HSE06@PBE gives InGaN2 (1 1 0) in I-42d, No. 122 (5.1 Å thin film) an EA of 4.6 eV.

PBEsol gives In5PAs4 (11-20) in R3m, No. 160 (6.4 Å thin film) an EA of 4.6 eV.

PBEsol gives the (010) surface of Ga2Al2N3As in Cm (8.4 Å film) an EA of 4.0 eV.

LDA gives the (100) surface of In2AlAs3 in Imm2 (6.3 Å film) an EA of 4.8 eV.

PBE gives scheelite-type bismuth arsenate (0 0 1) (11.9 Å thin film) an EA of 4.8 eV.

PBE+D3(BJ) gives a two-dimensional crystal of Sn2S3Se in Pmc2_1, No. 26 (2-layer slab) (remark: doubtful) an EA of 5.2 eV.

r²SCAN gives the (1 0 0) surface of stishovite (silica) in P4_2/mnm, No. 136 (6.4 Å thin film) an EA of 3.6 eV. In experiments on SiO2 (amorphous), the electron affinity is 0.9 eV (298 K).

PBE gives Ge3Si (11-20) in R3m, No. 160 (4.0 Å film with H-terminated surfaces) an EA of 2.6 eV.

PBEsol gives tantalum pentoxide (0 1 0) in Cmmm, No. 65 (13.0 Å thin film) an EA of 4.8 eV. Measurements on Ta2O5 (phase not stated) find an electron affinity of 3.3 eV.

HSEsol predicts that the (110) surface of zinc-blende AlP in F-43m (7.8 Å film) has an EA of 4.2 eV.

HSE06@PBE predicts that bismuth oxyselenide (1 0 1) in I4/mmm, No. 139 (3.7 Å thin film) has an EA of 3.2 eV.

PBE+D3 predicts that the (11-20) surface of akimotoite (magnesium metasilicate) (4.7 Å thin film) has an EA of 2.8 eV.